Simulation summary

Q: What does DFT-r2SCAN give for interstitial H near the interface of nitrided SiO2 on the polar faces of 4H-SiC (1.0 Å into the 4H-SiC from interface 1, the Si face, (0001), of 4H-SiC against nitrided SiO2, bonded to 1 C + 1 Si at charge +1, bonded to 2 Si at charge -1) (remark: one site in one model; shallow levels aren't counted; its depth differs with its charge)?
A: The stable charge state q at EF = EV (4H-SiC) is 1 e and the equilibrium defect charge with EF aligned to the bottom of the conduction band of 4H-SiC is -1 e.